FePRe [P-62m] by r2SCAN meta-GGA => crystallographic density Dx 12.84 g cm⁻³, formation energy with respect to competing phases 58 meV/atom, cohesive energy of the solid 5.46 eV atom⁻¹, DOS at the Fermi level 0.33 per eV per atom
BiCs3Pb3 [P2_1/m] by r2SCAN meta-GGA => crystallographic density Dx 5.61 g cm⁻³, cohesive energy of the solid 2.25 eV atom⁻¹
HfRb2S3 [C2/m] by r2SCAN+rVV10 => crystallographic density Dx 3.75 g cm⁻³, formation energy with respect to competing phases 101 meV/atom, cohesive energy of the solid 4.56 eV atom⁻¹
As [P-3m1] by r2SCAN+rVV10 => crystallographic density Dx 5.22 g cm⁻³, formation energy with respect to competing phases 216 meV/atom, cohesive energy of the solid 2.85 eV atom⁻¹, DOS at the Fermi level 0.70 per eV per atom [lab value: As (A7, R-3m): density = 5.72 g/cm³ (298 K); As (R-3m): cohesive energy = 3.14 eV per atom (sublimation energy)]
AsBe2Ni2 [P-3m1] by DFT (PBE) => crystallographic density Dx 5.95 g cm⁻³, formation energy with respect to competing phases 289 meV/atom, cohesive energy of the solid 4.09 eV atom⁻¹, DOS at the Fermi level 0.31 per eV per atom
CrCoSi [P3m1] by DFT (PBEsol) => crystallographic density Dx 7.14 g cm⁻³, DOS at the Fermi level 0.26 per eV per atom
Cs2F6RbY [Fm-3m] by DFT (PBE) => crystallographic density Dx 3.90 g cm⁻³, formation energy with respect to competing phases 4 meV/atom, cohesive energy of the solid 4.65 eV atom⁻¹
N6UW3 [P6_3/mcm] by r2SCAN meta-GGA => crystallographic density Dx 12.12 g cm⁻³, cohesive energy of the solid 6.79 eV atom⁻¹, DOS at the Fermi level 0.04 per eV per atom